Calculated properties

Cs2LiYI6 (Fm-3m) by HSE06 -> calculated least direct gap 3.98 eV